Simulation summary

formula & case & theory & remark & weakest principal silicon-29 hyperfine coupling [MHz] & median-magnitude eigenvalue of A(²⁹Si) [MHz] & silicon-29 hyperfine interaction along the principal axis of strongest coupling [MHz] \\
\hline
c-Si & carbon-fluorine pair (C_Si–F_i), charge 0, spin 1/2, about Cs symmetry, nucleus: Si with 1 F at 1.83 Å, 1 C at 1.95 Å and 2 Si at 2.38 to 2.39 Å, with the most spin & HSE & this charge is never the stable one; probably depends on the cell's size; the isotropic part lacks core polarization & -115 & -115 & -170 \\
4H-SiC & fluorine-phosphorus pair (F_C–P_Si), 4H polytype, charge +1, spin 1/2, on the hexagonal site of Si and the quasi-cubic site of C, about C1 symmetry, nucleus: Si with 4 C at 1.88 to 1.89 Å, 2.94 Å from the atom with the most spin & HSE & the isotropic part lacks core polarization & -34.3 & -35.3 & -42.1 \\
β-Si3N4 & arsenic atom occupying a nitrogen lattice site (As_N), charge +1, spin 1/2, on the N site with 3 Si at a mean 1.73 Å, about C3h symmetry, nucleus: Si with 4 N at 1.72 to 1.74 Å, 4.39 Å from the atom with the most spin, mean of 6 alike & HSE & this charge is never the stable one; the isotropic part lacks core polarization & -0.80 & -0.91 & -1.68 \\
α-quartz SiO2 & aluminum-aluminum pair (Al_Si–Al_Si), charge -1, spin 1/2, about C1 symmetry, nucleus: Si with 4 O at 1.58 to 1.62 Å, 3.92 Å from the atom with the most spin & HSE & the isotropic part lacks core polarization & 0.21 & 1.27 & 1.53 \\